We ran DFT-PBEsol on MoCu3RuNi3 (Pmm2) and found that its longitudinal wave velocity of the polycrystalline aggregate is 5.645 km/s, its transverse sound velocity vt of the polycrystalline aggregate is 2.650 km/s and its Debye characteristic temperature from elastic data is 389.7 K.